Simulation summary

Crystal; Symmetry; Theory; Remark; Bulk over shear modulus; Longitudinal sound speed [km/s]; Transverse sound speed [km/s]; Mean sound speed [km/s]; Debye temperature [K]; Minimum lattice thermal conductivity [W/(m K)]
Nb2Ni3Se8; Pbam; r2SCAN meta-GGA; -; 1.28; 3.31; 2.05; 2.26; 242; 0.53
monoclinic TaS3; P21/m; r²SCAN+rVV10; metallic, and in good metals electrons carry most of the heat; 1.48; 3.84; 2.29; 2.54; 285; 0.66